Calculated properties

We ran LDA on B-doped wurtzite AlN with B on 4.17% of cation sites ((0001) film, -2% biaxial strain, Al46B2N48 SQS cell, homogeneous polarization switching via the h-BN-like structure) and found that its Psp (half the switching charge along c) is 148.4 μC/cm2.
When the reaction CHOH* → CH* + OH* on Al-terminated RuAl(100) is calculated with harmonic transition-state theory on r2SCAN+rVV10//rev-vdW-DF2 (remark: the same calculation in rev-vdW-DF2 missed its lab check on barriers), the log₁₀ of the forward rate constant kf (s⁻¹) at 200 °C is 12.6, the log₁₀ of the forward rate constant kf (s⁻¹) at 300 °C is 12.7, the log₁₀ of the forward rate constant kf (s⁻¹) at 400 °C is 12.7 and the 300 °C reverse rate constant per site at unit coverages, log10(k/s⁻¹) is 0.0.
We ran CCSD(T)//ωB97X-D3(BJ) on MnI(g) + e⁻ → Mn(g) + I⁻(g) (remark: not checked against measurements) and found that its 0 K thermochemical threshold energy is -0.79 eV.
When MoO2Cl2 adsorbed on a full inhibitor layer of hexanethiol (bound by HexSH → C6H13S* + ½ H2; 5.6 per nm²), less one molecule per cell, on bare TiN(100) surface (lateral cell area: 1.78 nm²) is calculated with transition-state theory on rev-vdW-DF2//r2SCAN+rVV10 (remark: not checked against measurements; with estimated vibrations), the Arrhenius activation energy of molecular desorption at 400 °C is 2.61 eV, the log10 of the rate coefficient for molecular desorption in s⁻¹ at 250 °C is -6.1, the log10 of the rate coefficient for molecular desorption in s⁻¹ at 400 °C is -0.5 and the log10 of the rate coefficient for molecular desorption in s⁻¹ at 550 °C is 3.1.
When a complex of a nickel interstitial and a substitutional zinc dopant (Ni_i–Zn_Si) in diamond cubic silicon (net spin moment: 2 μB for charge 0, 1 μB for charge -1) is calculated with HISS (remark: the spin is unsure; from an extrapolated curve; such barriers missed their lab check, and real ones can be far lower), the classical barrier for electron capture at charge state 0 (configuration-coordinate diagram) is 0.73 eV and the classical activation energy for hole capture at charge -1, from the CC diagram is 1.19 eV.
We ran ωB97M-V without VV10//ωB97X-D3(BJ) on gaseous CrCl (name: chromium monochloride) and found that its μ_tot is 5.62 D.
When the gas-phase dissociative electron attachment e⁻ + OtBu → tBu⁻ + O (parent molecule: tert-butoxyl radical) is calculated with ωB97M-V//ωB97X-D3(BJ) (remark: not checked against measurements), the 0 K thermochemical threshold energy is 4.11 eV.
We ran harmonic transition-state theory on RPBE//rev-vdW-DF2 on the dissociation of adsorbed CHCHCHCC into adsorbed CCHCHCC and H on Mo/N-terminated β-Mo2N(001) and found that its log₁₀ of the forward rate constant kf (s⁻¹) at 200 °C is 4.9, its log₁₀ of the forward rate constant kf (s⁻¹) at 300 °C is 6.5, its log₁₀ of the forward rate constant kf (s⁻¹) at 400 °C is 7.6 and its 300 °C reverse rate constant per site at unit coverages, log10(k/s⁻¹) is 6.7.
When the aqueous equilibrium [Y(OH)2(H2O)5]⁺ ⇌ [Y(OH)3(H2O)4] + H⁺ is calculated with r2SCAN-D4/SMD//B3LYP-D4 with no outer waters and a literature proton hydration energy (remark: the same calculation in ωB97M-V/SMD missed its lab check; the method's mean absolute error on like measurements is 4.0 log units), the ionisation constant pKa at 25 °C is 12.7.
We ran ωB97M-V//ωB97X-D3(BJ) on the EI fragmentation TeH + e⁻ → H⁺ + Te + 2e⁻ in the gas phase (remark: not checked against measurements) and found that its 0 K thermochemical threshold energy is 16.19 eV.
We ran harmonic transition-state theory on optB88-vdW//rev-vdW-DF2 on the reaction SiCl3OC(CH3)(CHC(CH3)(O))* → SiCl2OC(CH3)(CHC(CH3)(O))* + Cl* on Si-terminated NiSi2(111) (remark: the same calculation in rev-vdW-DF2 missed its lab check on barriers) and found that its 300 °C reverse rate constant per site at unit coverages, log10(k/s⁻¹) is -4.4 and its log₁₀ of the surface reaction probability per collision from the gas phase at 300 °C is -0.1.
We ran HSE06 ΔSCF on the mean line of the regular In atoms inside the InAs in a stack of HfO2/In-terminated InAs(001) (remark: one small model of the interface) and found that its In 3d binding energy measured from the InAs valence-band maximum minus that of gaseous InCl3 measured from the vacuum level is -9.49 eV.
When a hydrogen interstitial (H_i) in sinoite (disilicon dinitride oxide) (net spin moment: 0 μB for charge +1, 1 μB for charge 0) is calculated with HISS (remark: one charge is never the lowest (negative U); this method missed its lab check), the (+/0) thermodynamic transition level above the valence band edge is 4.82 eV and the (+/0) thermodynamic transition level below the conduction band edge is 2.61 eV.
When CH3CH2CH3* dissociation to CH3CH2CH2* + H* at the (0001) surface of ruthenium is calculated with RPBE//rev-vdW-DF2, the transition-state level on the energy profile, with the gas-phase reactant as zero is 1.25 eV.
When a nickel substitutional on magnesium (Ni_Mg) in rock-salt magnesia (charge-neutral, N↑ − N↓ = 2) is calculated with GGA-PBEsol, the direction-independent on-site spring constant k of nickel is 11.5 eV/Å².
When an In atom (neighbours O at 2.06, 2.11, 2.11, 2.20 and 2.23 Å; nearest metal Ga at 3.02 Å; 2.31 Å from the defect) at an O vacancy (charge +1; the missing O was bonded to 2 In and 1 Ga; nearest metals Ga at 1.7 Å, In at 2.3 Å, In at 2.3 Å, Ga at 3.3 Å and Zn at 3.3 Å) in a-InGaZnO4 (low density, 4.75 g/cc) is calculated with r²SCAN (remark: not checked against measurements; a learned potential made the glass; this method's Ga and In couplings were 30 to 70% too small in two measured radicals; the isotropic part lacks core polarization; this form is never the stable one in HSE06), the ¹¹⁵In Fermi contact hyperfine coupling is 269 MHz, the ¹¹⁵In HFCC (smallest-magnitude principal component) is 265 MHz, the principal hyperfine parameter Aii of ¹¹⁵In (second largest in magnitude) is 266 MHz and the ¹¹⁵In hyperfine coupling tensor principal component (largest in magnitude) is 276 MHz.
We ran r²SCAN on P-for-Ti substitution at the (011) twin boundary of C54-TiSi2 (0.88 solute atoms per nm², with a the shortest axis and c the longest) (remark: not checked against measurements) and found that its ΔE_seg, most stable site, referenced to the like site in bulk TiSi2 (negative for binding) is -0.84 eV.
When the Si(NH2)2F-N(SiH3)2 + H2O reaction in aqueous solution (Si–N cleavage, silicon nitride cluster model) (associative pathway in pure water, 3 extra explicit H2O) is calculated with r2SCAN-D4/SMD//B3LYP-D4 (remark: this method missed its lab check; the change with temperature is unreliable; probably overstates the barrier, as another protonated group would leave first; ωB97M-V's Si-N barriers are far below those from measured etch rates), the common logarithm of the transition-state theory (TST) rate per bond per second in pure water at 80 °C is 3.3 and the common logarithm of the transition-state theory (TST) rate per bond per second in pure water at 160 °C is 3.8.
When Pca2₁ ZrO2 with La on 12.5% and Ta on 12.5% of the cation sites (zero stress, single Zr24La4Ta4O64 SQS, single domain, axis 1 ∥ long axis, axis 3 ∥ P (fluorite reference)) is calculated with r2SCAN+rVV10 (remark: not checked against measurements; the polar phase is strongly distorted), the stress-form piezoelectric constant (e31) is -1.87 C m⁻², the stress-form piezoelectric constant (e32) is -1.95 C m⁻², the stress-form piezoelectric constant (e15) is -0.45 C m⁻² and the stress-form piezoelectric constant (e24) is 0.75 C m⁻².
When a single Cu adatom on two layers of pseudomorphic Mo on W(110) is calculated with transition-state theory on PBEsol with r2SCAN+rVV10's prefactor (remark: not checked against measurements; the added element's arrangement is assumed), the site-to-site jump frequency per path along the easiest direction at 25 °C is 3.9e+07 s⁻¹, the site-to-site jump frequency per path along the easiest direction at 100 °C is 3e+08 s⁻¹, the site-to-site jump frequency per path along the easiest direction at 250 °C is 3e+09 s⁻¹ and the site-to-site jump frequency per path along the easiest direction at 400 °C is 1.1e+10 s⁻¹.
We ran HSE06 (relaxed in HSE06) on amorphous indium gallium oxide (1:5 In:Ga) with one O replaced by N (O site, d(Ga–O) = 1.84, 1.84, 1.92 Å in the defect-free cell) (remark: a learned potential made the glass; not checked against measurements, and a related check on crystals missed; the RPA puts such levels lower in energy; one site in one model; includes a lasting rearrangement of the glass) and found that its (+/-) thermodynamic transition level below the conduction band edge is 1.07 eV.
When F-substituted O site in an a-SiO2 stack with TaN(001) electrodes on both sides and 4.0 more O per square nanometre (2.5 Å from the outermost electrode layer at interface 1, site with 1 Si + 1 Ta nearest neighbours, areal density 8.0×10¹³ cm⁻²) is calculated with GGA-PBEsol (remark: one site in one model), the ΔN_Bader of the electrode due to the defect (positive for electrons gained) is 0.46 and the fluorine Bader charge is -0.86 e.
We ran GGA-PBEsol on Ca-doped m-ZrO2 (P21/c), 3.12 cat% Ca, with 1.56% compensating O vacancies (epitaxially strained to the (001) plane of the polar phase at +3% biaxial strain, in its own lowest-energy orientation, single Zr31CaO63 SQS) (remark: not checked against measurements) and found that its ΔE vs. polar Pca21 film is -108.0 meV per formula unit.
We ran rev-vdW-DF2 on r2SCAN+rVV10 geometries on Li adatom on free-standing N-doped monovacancy graphene, with the 3 atoms around the C vacancy replaced by N (remark: not checked against measurements; leaving the opening costs more) and found that its ΔE‡ for passage through the sheet, relative to the landing site is 1.16 eV.
We ran rev-vdW-DF2//r2SCAN+rVV10 on the reaction O-H* + Ru(EtCp)2 → O-Ru(EtCp)* + EtCpH (Ru(EtCp)2 = bis(ethylcyclopentadienyl)ruthenium) at a full inhibitor layer of acetylacetone (enol) (bound by Hacac → C5H7O2* + H*; 0.7 per nm²) on amorphous SiO2 with 4.1 OH per nm² (1.45 nm² cell) (remark: not checked against measurements; one patch of a glass that a learned potential made; the slab has a lower form) and found that its ΔETS (vs. separated reactants) is 0.95 eV, its reaction barrier from the adsorbed state is 1.93 eV, its reaction energy from the separated reactants to the adsorbed products is -0.24 eV and its overall reaction energy, separated reactants to separated products is 1.87 eV.
We ran r²SCAN on Se on C's site in 4H-SiC in P63mc (in its lowest form at each charge) (remark: not checked against measurements) and found that its P_min (q = +2, EF at VBM), lowest principal value of the elastic dipole tensor Pij (P > 0 for expansion) is 12.8 eV, its middle eigenvalue of the elastic dipole tensor, charge state +2, EF at the valence band maximum (positive for lattice expansion) is 22.3 eV and its most positive principal value of the elastic dipole tensor for charge state +2, Fermi level pinned at the VBM (positive for an expansive defect) is 22.3 eV.
When interfacial Zr at coincident Mo(001)/TiN(001) (Γ = 1/0.79 atoms/nm², 8:9 interface supercell, twisted by 45°, TiN lattice strained -0.7% and -0.7%) is calculated with r²SCAN (remark: not checked against measurements; an idealized interface, with no sites tried inside the TiN), the E_seg^FS, solute from a bulk substitutional site in Mo to the TiN fracture surface (negative = binding) is 2.71 eV.
We ran HSE06 ΔSCF on r2SCAN+rVV10 geometries on a surface Cl atom (bonded to Al; level with the surface's top heavy atom; one of 7 alike) of chlorinated α-Al2O3(0001), with 5.1 terminal Cl and 5.1 bridging OH per nm² (remark: its lab check passed, but had no case like this) and found that its Cl 2p3/2 XPS binding energy on the vacuum scale with single-line experimental calibration is 205.65 eV.
We ran scalar-relativistic PBE0 on the neon–antimony neutral-atom pair in isolation (lowest state found, impact parameter b = 0, vs. Ecm) (remark: not checked against measurements) and found that its internuclear separation at closest approach for E = 1 eV is 2.307 angstrom, its internuclear separation at closest approach for E = 3 eV is 1.919 angstrom, its internuclear separation at closest approach for E = 10 eV is 1.509 angstrom, its internuclear separation at closest approach for E = 30 eV is 1.239 angstrom, its internuclear separation at closest approach for E = 100 eV is 0.977 angstrom and its internuclear separation at closest approach for E = 300 eV is 0.732 angstrom.
We ran HSE on W-site Sn in free-standing 2H-WSe2 single layer (remark: the spin is unsure; such sites, shapes and spins missed their lab check) and found that its total spin magnetisation (q = +1) is 3 Bohr magnetons and its total spin magnetisation (q = 0) is 2 Bohr magnetons.
We ran transition-state theory on PBE0-D3(BJ) on the gas-phase reaction P(NEtMe)3 → P(NHMe)(NEtMe)2 + C2H4 (remark: not checked against measurements) and found that its lg(k∞/s⁻¹) at T = 200 °C is -17.0, its lg(k∞/s⁻¹) at T = 300 °C is -11.7 and its lg(k∞/s⁻¹) at T = 400 °C is -8.0.
When an O atom (bonded to 4 Ga at 1.97 to 2.24 Å) in glassy Ga2O3 (defect-free quenched configuration #2) is calculated with r2SCAN with semicore states (remark: such values missed their lab check; a learned potential made the glass), the electric quadrupole coupling constant C_Q of the O-17 nucleus is 2.99 MHz.